Simulation summary

Formula	Space group	Theory	Remark	Bulk elastic modulus [GPa]
CdGdPtGe2 (cadmium gadolinium platinum germanide)	I-4m2	DFT (r2SCAN)	-	107
Sc4InN5	I4/m	DFT (r2SCAN)	-	206
KVCl6 (potassium vanadium chloride)	R-3	DFT (LDA)	-	26
NbVO5	Ama2	hybrid DFT (HSE06)	-	62
CaSrZnN2 (calcium strontium zinc nitride)	I4mm	DFT-PBEsol	-	78
Ta2Li	P21/m	hybrid DFT (HSE06)	-	83
SrInCuS3	Cmcm	DFT-PBEsol	-	59
Ca4BiSeSI	I-4m2	DFT (LDA)	-	45
La3NOS2	C2/m	DFT-PBEsol	-	67
Ge2HfO8Zr	Cm	DFT-PBEsol	-	183
Au2CaSiS4	Pmn21	DFT-PBEsol	-	43
Ti-Ta-Al compound TiTaAl2	Pmmm	DFT-PBEsol	-	143
KLiBe2As2	P-3m1	PET-OMAD-S+D3(BJ) (machine-learned potential)	doubtful: it relaxed to a cell whose proportions differ from the given one's by over 8%	54
BrClFrK	P2/m	DFT-PBEsol	-	14
LiO8 (lithium oxide)	P-1	r2SCAN+D3(BJ)	-	37
Al5Sb3Se3	Pmm2	PET-MAD-S 1.6 (machine-learned potential)	-	36
PdPt3Ag4	C222	PET-MAD-S 1.6 (machine-learned potential)	-	147
NaCaLaBr6 (sodium calcium lanthanum bromide)	P3	PET-MAD-S 1.6 (machine-learned potential)	-	36
Nb2CrMo3	R-3m	SevenNet-0 (machine-learned potential)	-	174
H4Hf2SSe3	Cm	HSE06+D3(BJ)	-	20
Mg-Sc-In-Zn compound MgScInZn	Pmmm	hybrid DFT (HSE06)	-	63
La-Ag-Mg-In compound LaAgMgIn4	P4/mmm	PET-OMAD-S (machine-learned potential)	-	56
LaMg6In2	P4/mmm	DFT-PBEsol	-	45
LiMgSb (lithium magnesium antimonide)	P6_3mc	DFT-PBEsol	-	34